Simulation summary

* wurtzite AlN (P63mc), Na on Al's site, in its lowest form at each charge: r²SCAN (remark: not checked against measurements) relaxation volume in charge state 0 9.5 Å3, formation energy sensitivity to equibiaxial tensile strain in the (001) plane for the defect with charge 0, ∂E_form/∂ε -184 meV/%, lowest slope of formation energy vs. tensile strain among defect orientations, uniaxial stress along [100], charge 0 -66 meV/%, maximum ∂E_form/∂ε over orientations, uniaxial tension along [100] with lateral relaxation, charge state 0 -65 meV/%
* amorphous InGaZnO4, In atom (neighbours O at 2.05, 2.09, 2.12, 2.12 and 2.23 Å; nearest metal Zn at 2.97 Å), defect-free, quenched sample 3: r²SCAN (remark: not checked against measurements; a learned potential made the glass) initial-state contribution to the In 1s binding energy shift from the average over In atoms in the defect-free film -0.03 eV
* gas-phase silylation Ir(CH2CHCHCH2)Cp + SiH4 → Ir(CH2CHCHCH2)(SiH3) + CpH: PW6B95-D3(BJ)//ωB97X-D3(BJ) (remark: not checked against measurements) 298 K enthalpy of the transition structure for elementary step 1 of 2 on the singlet PES relative to infinitely separated reactants 107.2 kJ/mol
* SbCl + F⁺ + 2e⁻ channel in the electron ionization of gas-phase SbFCl: PBE0-D3(BJ)//ωB97X-D3(BJ) (remark: not checked against measurements) reaction threshold energy from thermochemistry at 0 K 21.68 eV
* amorphous In-Ga oxide (In:Ga = 1:1), Ga atom (with a share of the trapped electrons; neighbours O at 1.86, 1.90, 2.01 and 2.18 Å; nearest metal In at 2.65 Å; 1.58 Å from the defect) at an O vacancy (charge 0; the missing O was bonded to 1 In and 3 Ga; nearest metals In at 1.5 Å, Ga at 1.6 Å, Ga at 2.7 Å, Ga at 2.7 Å and Ga at 3.1 Å): HSE06 on r2SCAN geometries (remark: such values missed their lab check; a learned potential made the glass; includes a lasting rearrangement of the glass; the sign means little, as η is near 1) C_Q (e²qQ/h) of ⁷¹Ga -17.9 MHz, EFG asymmetry parameter η 0.98
* Mo(110) + (2×1)-O(3-fold hollow) at θ = 1/2, reaction Ru(dmbd)(CO)3 → Ru(dmbd)(CO)2* + CO* (Ru(dmbd)(CO)3 = tricarbonyl(2,3-dimethylbutadiene)ruthenium), supercell area of 1.12 nm²: RPBE//r2SCAN+rVV10 (remark: r2SCAN+rVV10 missed its lab check on barriers) TS energy relative to separated reactants 0.89 eV
* diamond cubic Si (Fd-3m), interstitial Ni, neutral, 1e20 defects/cm³: r2SCAN + T-matrix and Boltzmann transport (remark: this method missed its lab check; rough, as an atom is too loosely held to be harmonic) phononic thermal conductivity kph at 200 K 112 W/m·K, phononic thermal conductivity kph at 400 K 61.5 W/m·K, phononic thermal conductivity kph at 600 K 43.6 W/m·K
* single Bi atom on unsupported graphene with a six-carbon hole (one ring) functionalized with F, one per rim atom on all 6 rim atoms: RPBE on r2SCAN+rVV10 geometries (remark: not checked against measurements; a trap on the path costs more to leave; the highest hop lies on one face, not in the crossing) out-of-plane migration barrier through the layer from the landing site 1.36 eV
* the second transition state in the aqueous cleavage of the Si-O bond of Si(CH3)3-OSiH3 (a cluster model of a low-k organosilicate) by water (helped by ethylenediamine), 3 further explicit waters, etchant at 1 mol/L, associative path; at this point: Si-O breaks: B3LYP-D4/C-PCM length of the Si–O bond to the leaving group 2.224 Å, imaginary frequency magnitude 94 cm^-1
* *SiClOCH3 → *CH3O + *SiCl on the Si-terminated (10-12) facet of TaSi2: harmonic transition-state theory on rev-vdW-DF2 (remark: this method missed its lab check on barriers) log10 of the forward rate constant in s⁻¹ at 200 °C 12.3, log10 of the forward rate constant in s⁻¹ at 300 °C 12.4, log10 of the forward rate constant in s⁻¹ at 400 °C 12.5, log10 of the backward rate constant in site⁻¹ s⁻¹ at 300 °C and unit coverages 8.1
* host In-O bond close to the interface of an amorphous Al2O3 film on amorphous InGaZn4O7, 2.0 Å into the amorphous InGaZn4O7 from interface 2, total charge 0, reaction: In-O + H2O → In-OH + H-O: r2SCAN+rVV10 (remark: one path at one site in one model; more than one step, with one saddle converged; not checked against measurements) apparent reaction barrier measured from the isolated neutral site and gaseous H2O 0.55 eV
* gaseous AlCl(NH3), name: amminechloroaluminium: ωB97M-V//ωB97X-D3(BJ) (remark: not checked against measurements) vertical ionization energy 7.76 eV, adiabatic ionization potential 7.34 eV
* gas-phase reaction ZnMe(iPr) → ZnHMe + propene: transition-state theory on ωB97M(2)//PBE0-D3(BJ) (remark: not checked against measurements) log10 of the first-order rate coefficient at the high-pressure limit, in s⁻¹, at 200 °C -8.4, log10 of the first-order rate coefficient at the high-pressure limit, in s⁻¹, at 300 °C -4.6, log10 of the first-order rate coefficient at the high-pressure limit, in s⁻¹, at 400 °C -1.9
* 4H-carborundum, defect pair of B replacing C and O in an interstitial position, 4H polytype, charge -1, on the C site with 4 Si at 1.89 Å, atom: O with 1 B at 1.43 Å and 2 Si at 1.58 to 2.09 Å, part of the defect: PBEsol ΔSCF on r2SCAN geometries (remark: such values missed their lab check; less sure, as charge may have moved towards the hole) O 1s core-level shift with respect to O_C in the +2 charge state -3.14 eV
* Si-for-Al substitution at the CSL interface of Al3Sc(111) and N-terminated TiN(111), substituting on the most compressed Al site, one solute atom per 0.87 nm², matched at 1:4 surface cells, rotated by 0°, TiN strained by -3.4% and -3.4%: r²SCAN (remark: not checked against measurements; an idealized interface, with no sites tried inside the TiN) solute binding energy relative to a substitutional site in bulk Al3Sc, negative if bound 0.92 eV
* protolytic elimination of H2 from SiH2Cl2 + CH3OH to form SiHCl2OCH3 in the gas phase: ωB97X-D3(BJ) length of the first reactant's silicon–hydrogen bond undergoing reaction 1.47 Å, Si-H Mayer BO (reacting bond, reactant 1) 0.94, net charge on the Si atom in reactant 1 by Hirshfeld partitioning 0.35 e, length of the hydrogen–oxygen bond that reacts in the second reactant 0.96 Å, Mayer bond order of the second reactant's reacting hydrogen–oxygen bond 0.98
* CH2CH(ads) → C2H2(ads) + H(ads) on the Cu(111) surface: RPBE//rev-vdW-DF2 (remark: not checked against measurements) reaction energy at infinite separation of the adsorbed species 0.15 eV
* wurtzite GaN (P63mc), Rh on Ga's site, net spin 2 μB at charge 0 and 3 μB at charge -1: HISS offset ΔQ of the potential energy curve minima for charge states 0 and -1 1.45 amu^½ Å, max. atomic displacement, 0/-1 0.21 Å
* gaseous AlMe3(NH3): PBE0-D3(BJ) dipole moment μ 4.84 D, HOMO energy, E_HOMO -6.78 eV, calculated frontier orbital energy gap 5.91 eV, zero-point energy (ZPE) 380.4 kJ/mol, S° at T = 298 K 401 J/(mol K), harmonic frequency of the mode with the highest IR intensity 749 cm^-1
* an adlayer of dmbd on Al-terminated RuAl(100), 1.07 nm² cell, dmbd: 2,3-dimethylbutadiene: rev-vdW-DF2 electron work function at a surface coverage of 0.9 nm⁻² 3.46 eV, mean Bader partial charge summed over each adsorbate, at 0.9 adsorbates per square nanometer -1.54 e, electron work function at a surface coverage of 1.9 nm⁻² 3.51 eV, mean Bader partial charge summed over each adsorbate, at 1.9 adsorbates per square nanometer -1.49 e, electron work function at a surface coverage of 2.8 nm⁻² 3.49 eV, mean Bader partial charge summed over each adsorbate, at 2.8 adsorbates per square nanometer -1.46 e
* reaction in water in which HOCl oxidizes the Si–H bond of Si(SiH3)3–H (a molecular model of silicon), oxidation in a single elementary step, 1 molar etchant, 3 more waters included explicitly: DLPNO-CCSD(T)/CBS//B3LYP-D4 plus ωB97M-V/SMD solvation (remark: this method missed its lab check) reactant-complex free energy at 25 °C, referenced to the free reactants 32.6 kJ/mol, Gibbs energy of the transition state relative to the separated reactants (Si-O forms, H-O forms, Si-H breaks, O-Cl breaks and 2 H transfers, 25 °C) 126.6 kJ/mol, relative Gibbs energy of the post-reaction complex (25 °C, separated reactants as zero) -309.5 kJ/mol
* β-trisilicon tetranitride, Pt replacing Si, charge-state-specific ground-state geometry: DD-r2SCAN (remark: not checked against measurements) P_min (q = 0), lowest principal value of the elastic dipole tensor Pij (P > 0 for expansion) -3.1 eV, intermediate eigenvalue of the elastic dipole tensor in charge state 0 (positive for lattice expansion) 7.7 eV, largest principal value of the elastic dipole tensor in charge state 0 (positive for lattice expansion) 24.0 eV
* α-quartz silicon dioxide, defect pair of C replacing Si and H in an interstitial position, charge state -1: r²SCAN Bader charge on a single O atom at 3.4 Å from the defect centre -1.62 e, Bader charge on a single O atom at 3.5 Å from the defect centre -1.62 e, Bader charge on a single O atom at 3.6 Å from the defect centre -1.62 e, Bader charge on a single O atom at 3.8 Å from the defect centre -1.62 e, Bader charge on a single O atom at 4.1 Å from the defect centre -1.62 e, Bader charge on a single Si atom at 4.3 Å from the defect centre 3.23 e
* ZrO2:(Gd,F) in the polar Pca2₁ phase, 3.12% cation-site Gd and 1.56% anion-site F, fully relaxed, one Zr31GdO63F SQS, uniform switching through the tetragonal P4_2/nmc structure: HSE06 on r2SCAN+rVV10 geometries (remark: not checked against measurements) ferroelectric switching barrier 39.4 meV per formula unit
* bare NiSi(010), in the setting Pnma, whose b is the shortest axis, surface Si atom (bonded to 4 Ni and Si, and to Ru of the adsorbate; 0.1 Å above the adsorbate-free surface's top heavy atom) beside reacted RuCp2 (rearranged), coverage 0.89 per nm²: PBEsol ΔSCF on r2SCAN+rVV10 geometries (remark: its lab check passed, but had no case like this; the thin slab distorts; the surface is metastable, as it has a lower form; other products may be lower) BE(Si 2p3/2) relative to the Fermi edge with single-line experimental calibration 99.73 eV, ΔEB(Si 2p3/2) relative to the substrate line -0.04 eV
* the gas-phase reaction VO(NEtMe)3 → VO(NEtMe)2 + NEtMe: PBE0-D3(BJ) V-L bond length in the reactant (L = leaving ligand, bound through N) 1.847 Å, Wiberg-Mayer bond order to the leaving group (total) 0.95, relaxed force constant of the dissociating bond 339 N/m, net charge on the dissociating ligand in the undissociated reactant from Bader analysis -0.42 e, unrelaxed electronic dissociation energy 328 kJ/mol
* monoclinic gallia, defect pair of C replacing O and C replacing O, charge -1, spin 1/2, on the O site with 3 Ga at a mean 1.87 Å and the O site with 3 Ga at a mean 1.87 Å, about C2h symmetry, nucleus: O with 3 Ga at 1.83 to 1.95 Å, 3.13 Å from the atom with the most spin, mean of 4 alike: HSE06 isotropic ¹⁷O HFCC -12.8 MHz, A_dip(¹⁷O) (A∥ = A_iso + 2A_dip) -3.18 MHz, ¹⁷O quadrupolar coupling constant CQ 6.69 MHz, EFG asymmetry parameter η 0.09, spin density integrated over the atom's Voronoi cell 0.019 electrons, net s-electron spin within the atom's projector augmented-wave sphere 0.002 electrons
* (3-aminopropyl)triethoxysilane adsorbed on TiN(111), with a full layer of O in the places of the next N, and H on one O in three, coverage 0.62 per nm², intact: r2SCAN+rVV10 (remark: an idealized termination; at best metastable, as a reacted form is lower in r2SCAN+rVV10) surface deformation energy 0.48 eV, E(adsorbate in adsorbed geometry) − E(relaxed free adsorbate) 0.12 eV, adsorbate-surface interaction energy relative to the deformed fragments -2.49 eV, non-local van der Waals contribution to the adsorption energy -0.75 eV
* C in place of one Ti atom in the top plane of the Ti(0001) surface, C relaxes off the site: RPBE on rescaled rev-vdW-DF2 geometries (remark: the same calculation in rev-vdW-DF2 missed its lab check on pure metals; magnetic, but relaxed without spin; a whole plane shifted sideways, so it may depend on the slab's size) ΔE for host + CH4(g) → host with C in place of one Ti + 2 H2(g) + Ti(s) 1.43 eV
* gaseous In(OEt)⁻, doublet, anion of: ethoxoindium: ωB97X-D3(BJ) In Hirshfeld charge -0.43 e, Hirshfeld group charge q(OEt) -0.57 e, net Hirshfeld spin population at the In site 0.91, Hirshfeld (stockholder) spin population on the OCH₂CH₃ ligand 0.09
* near-interface trivalent silicon (two Si back bonds, one O back bond), HfO2 on Si(001), 0.4 Å into the Si from interface 1, the upper (001) face of Si against HfO2, total charge 0, reaction: Si-H → bare Si + H on a nearby anion: r²SCAN (remark: one path at one site in one model; the same calculation in HSE06 missed its lab check) forward activation energy 1.73 eV
* adsorbate-free Ru(0001) surface, ordered monolayer of the phosphonic acid C10H6F17O3P (R-PO(OH)2 → RPO3* + H2, R = 1H,1H,2H,2H-perfluorodecyl), 2.65 × 10¹⁴ molecules/cm², 1 per cell: rev-vdW-DF2 (remark: this kind of calculation missed its lab check; such changes were mostly too negative) ΔΦ 0.68 eV